First-principles data

| compound | symmetry | case | method | surface energy [J/m2] |
|---|---|---|---|---|
| MgHgGe2P4 | I-4 | (102) surface | r2SCAN+rVV10 | 0.9 |
| Li6Si2O7 | P-421m | (001) surface | r2SCAN | 0.5 |